We ran HSE06 on r²SCAN geometries on a Ga atom (bonded to 4 O; 3.49 Å from the defect) at interstitial H (charge -1; as H on metal; nearest metals Zn at 1.7 Å, In at 1.9 Å, Zn at 3.0 Å, Ga at 3.3 Å and Ga at 3.5 Å) in low-density a-InGaZnO4 (ρ = 5.53 g/cm³) (remark: such values missed their lab check; a learned potential made the glass; usually not the lowest form at this charge) and found that its ⁷¹Ga quadrupole coupling constant (C_Q) is 25.0 MHz.